DFT results

| Formula | Space group | Method | Highest principal refractive index n_max (λ → ∞) | Single-oscillator energy E0 [eV] |
|---|---|---|---|---|
| SnGe2O6 | P42/mnm | r2SCAN with the gap of HSE06, with independent particles | 1.98 | 11.1 |